| Formula | System | Functional | Remark | Result |
|---|---|---|---|---|
| gas-phase reaction SiCl3(CH2CH2CH3) + cyclo[NHSiH2NHSiH2] → SiCl2(CH2CH2CH3)(NHSiH2NHSiH2Cl) | second reactant: a molecular model of a silazane ring of two Si; surface modeled: silicon nitride | ωB97X-D3(BJ) | - | distance between the Si and Cl atoms of the reacting bond in the first reactant 2.04 Å; Si–Cl Mayer bond order in the first reactant (reacting bond) 1.20; Hirshfeld partial charge on the Si atom of the first reactant 0.36 e |
| second transition state in the aqueous cleavage of the Si-Cl bond of SiCl3-Cl by HF2⁻ | 3 further explicit waters, etchant at 1 mol/L, associative path; at this point: Si-Cl breaks | B3LYP-D4/C-PCM | - | Si–Cl(leaving group) distance 2.754 Å; magnitude of the imaginary wavenumber 143 cm⁻¹ |
| the gas-phase protolysis SiH2Cl2 + HN(CH3)2 → SiH2ClN(CH3)2 + HCl | - | ωB97X-D3(BJ) | - | distance between the Si and Cl atoms of the reacting bond in the first reactant 2.04 Å; Si–Cl Mayer bond order in the first reactant (reacting bond) 1.18; Hirshfeld partial charge on the Si atom of the first reactant 0.35 e; bond distance d(H–N) (reactant 2, reacting bond) 1.01 Å; Mayer bond index for the H-N bond that reacts in the second reactant 0.98 |
| the gas-phase protolysis SiCl4 + HCOOH → SiCl3OCHO + HCl | - | ωB97X-D3(BJ) | - | distance between the Si and Cl atoms of the reacting bond in the first reactant 2.02 Å; Si–Cl Mayer bond order in the first reactant (reacting bond) 1.25; Hirshfeld partial charge on the Si atom of the first reactant 0.34 e; bond distance d(H–O) (reactant 2, reacting bond) 0.97 Å; Mayer bond index for the H-O bond that reacts in the second reactant 0.95 |
| post-reaction complex in the gas-phase reaction of SiCl3(CH2CH2CH3) with Si(NH2)4 to give SiCl2(NH2)(CH2CH2CH3) and SiCl(NH2)3 | singlet; second reactant: a molecular model of an amino group; surface modeled: silicon nitride | ωB97X-D3(BJ) | - | r_Si–Cl (bond cleaved in the reaction) 4.79 Å; MBO of the Si–Cl bond that breaks in the reaction 0.00; r_Si–N (bond cleaved in the reaction) 3.75 Å; MBO of the Si–N bond that breaks in the reaction 0.00; silicon–nitrogen distance for the bond that the reaction forms 1.70 Å; Si-N Mayer bond order (bond formed by the reaction) 1.24 |
| water-solvated SiCl3-Cl | before reaction begins at the bond denoted by the dash | B3LYP-D4/C-PCM | - | Si–Cl(leaving group) distance 2.038 Å |
| transition state of the gas-phase reaction HfCp2Cl2 + Si(OH)3(Si(OH)3) → Hf(Si(OH)3)Cp2Cl + SiCl(OH)3 | singlet path; second reactant: a molecular model of an oxygen vacancy, which is an Si-Si bond; surface modeled: silica | ωB97X-D3(BJ) | another of the model's groups binds in the highest saddle, which may lie too low | r(Si–Cl) for the bond being formed 2.09 Å; Mayer bond order of the incipient Si···Cl bond 1.01 |
| SiCl4 + CH3OH → SiCl3OCH3 + HCl protolysis transition state in the gas phase | reaction path with spin multiplicity 1 | ωB97X-D3(BJ) | - | r(Si–Cl) for the bond being broken 2.57 Å; MBO of the breaking Si–Cl bond 0.53; r(H–O) for the bond being broken 1.09 Å; MBO of the breaking H–O bond 0.59; r(Si–O) for the bond being formed 1.75 Å; Mayer bond order of the incipient Si···O bond 0.87 |
| gaseous SiCl2(NHMe2) | - | PBE0-D3(BJ) | - | interatomic distance between the central silicon atom and the chlorine atom of the ligand 2.150 Å; interatomic distance between the central silicon atom and the nitrogen atom of the ligand 2.027 Å; central Si atomic charge from intrinsic atomic orbitals 0.48 e; Bader charge of the central Si atom 1.52 e |
| first-order saddle point along the gas-phase silylation pathway from InCl3 + Si2H6 to In(SiH3)Cl2 + SiH3Cl | reaction path with spin multiplicity 1 | ωB97X-D3(BJ) | - | r(Si–Cl) for the bond being formed 2.45 Å; Mayer bond order of the incipient Si···Cl bond 0.56 |
| first transition state in the aqueous cleavage of the Si-Cl bond of Si(OSiH3)2(OH)-Cl (a cluster model of SiO2 with leftover Cl) by water | 3 further explicit waters, in pure water, associative path; at this point: Si-O forms | B3LYP-D4/C-PCM | - | Si–Cl(leaving group) distance 2.183 Å; magnitude of the imaginary wavenumber 118 cm⁻¹; bond-forming Si–O distance 2.236 Å; entering group–reaction centre–leaving group angle 177 degrees |
| transition state for gas-phase ligand exchange between RhCl(CO)2 and SiH(CH3)3 to give RhH(CO)2 and SiCl(CH3)3 | step 1 of 2 on the singlet surface | ωB97X-D3(BJ) | - | silicon–chlorine distance for the bond that the reaction forms 3.23 Å; Si-Cl Mayer bond order (bond formed by the reaction) 0.03 |
| transition state for SiCl(CH3)3 + SiF(OSiH3)3 → SiF(CH3)3 + SiCl(OSiH3)3 in the gas phase | singlet path; second reactant: a molecular model of a fluoride; surface modeled: silica | ωB97X-D3(BJ) | - | r(Si–Cl) for the bond being broken 2.74 Å; MBO of the breaking Si–Cl bond 0.32; r(Si–F) for the bond being broken 1.72 Å; MBO of the breaking Si–F bond 0.70; r(Si–F) for the bond being formed 1.84 Å; Mayer bond order of the incipient Si···F bond 0.52 |
| SiHCl3 + (CH3)2NNH2 → SiHCl2NHN(CH3)2 + HCl protolysis transition state in the gas phase | reaction path with spin multiplicity 1 | ωB97X-D3(BJ) | - | r(Si–Cl) for the bond being broken 2.89 Å; MBO of the breaking Si–Cl bond 0.31; r(H–N) for the bond being broken 1.10 Å; MBO of the breaking H–N bond 0.71; r(Si–N) for the bond being formed 1.84 Å; Mayer bond order of the incipient Si···N bond 0.90 |
| second transition state in the aqueous cleavage of the Si-Cl bond of SiCl3-Cl by HF | 3 further explicit waters, etchant at 1 mol/L, associative path; at this point: Si-Cl breaks | B3LYP-D4/C-PCM | - | Si–Cl(leaving group) distance 2.725 Å; magnitude of the imaginary wavenumber 132 cm⁻¹ |
| transition state for gas-phase ligand exchange between NbCl5 and SiH(CH3)3 to give NbHCl4 and SiCl(CH3)3 | reaction path with spin multiplicity 1 | ωB97X-D3(BJ) | - | r(Si–Cl) for the bond being formed 2.40 Å; Mayer bond order of the incipient Si···Cl bond 0.55 |
| transition state in the aqueous cleavage of the Si-Cl bond of Si(SiH3)3-Cl (a cluster model of silicon after a halogen's etch) by OH⁻ | 3 further explicit waters, etchant at 1 mol/L, direct path with no adduct; at this point: Si-O forms, Si-Cl breaks and 2 H transfers | B3LYP-D4/C-PCM | - | Si–Cl(leaving group) distance 2.184 Å; magnitude of the imaginary wavenumber 762 cm⁻¹; bond-forming Si–O distance 2.647 Å; entering group–reaction centre–leaving group angle 177 degrees |
| transition state for gas-phase ligand exchange between ScCl3 and SiH2I2 to give ScCl2I and SiH2ClI | reaction path with spin multiplicity 1 | ωB97X-D3(BJ) | - | r(Si–Cl) for the bond being formed 2.37 Å; Mayer bond order of the incipient Si···Cl bond 0.61 |
| exit-channel complex of the gas-phase SiH2Cl2 + AlI3 → SiH2ClI + AlClI2 ligand exchange | singlet state | ωB97X-D3(BJ) | - | r_Si–Cl (bond cleaved in the reaction) 3.34 Å; MBO of the Si–Cl bond that breaks in the reaction 0.07; r_Al–I (bond cleaved in the reaction) 2.73 Å; MBO of the Al–I bond that breaks in the reaction 0.51; silicon–iodine distance for the bond that the reaction forms 2.47 Å; Si-I Mayer bond order (bond formed by the reaction) 1.00 |
| an intermediate of the gas-phase ligand exchange RhCl(CO)2 + SiH(CH3)3 → RhH(CO)2 + SiCl(CH3)3 | singlet, whose only reacting bonds are the old Rh-Cl and the new Rh-H | ωB97X-D3(BJ) | - | silicon–chlorine distance for the bond that the reaction forms 4.29 Å; Si-Cl Mayer bond order (bond formed by the reaction) 0.02 |
| pre-reactive complex in the gas-phase reaction of SiCl3(CH2CH2CH3) with Si(OCH3)(OSiH3)3 to give SiCl2(OCH3)(CH2CH2CH3) and SiCl(OSiH3)3 | singlet; second reactant: a molecular model of a methoxy group; surface modeled: silica | ωB97X-D3(BJ) | - | silicon–chlorine distance for the bond that the reaction forms 3.78 Å; Si-Cl Mayer bond order (bond formed by the reaction) 0.00 |
| first-order saddle point along the gas-phase silylation pathway from Ti(CH3)Cl3 + Si2H6 to Ti(SiH3)(CH3)Cl2 + SiH3Cl | reaction path with spin multiplicity 1 | ωB97X-D3(BJ) | - | r(Si–Cl) for the bond being formed 2.30 Å; Mayer bond order of the incipient Si···Cl bond 0.65 |
| the second transition state in the aqueous cleavage of the Si-Cl bond of SiH(SiH3)2-Cl (a cluster model of silicon after a halogen's etch) by HF | 3 further explicit waters, etchant at 1 mol/L, associative path; at this point: Si-Cl breaks and H transfer | B3LYP-D4/C-PCM | - | Si–Cl(leaving group) distance 2.853 Å; magnitude of the imaginary wavenumber 203 cm⁻¹ |
| pre-reaction complex in the gas-phase reaction of HfCl4 with cyclo[OSiH2OSiH2] to give Hf(OSiH2OSiH2Cl)Cl3 | singlet; second reactant: a molecular model of a siloxane ring of two Si; surface modeled: silica | ωB97X-D3(BJ) | - | silicon–chlorine distance for the bond that the reaction forms 3.19 Å; Si-Cl Mayer bond order (bond formed by the reaction) 0.09 |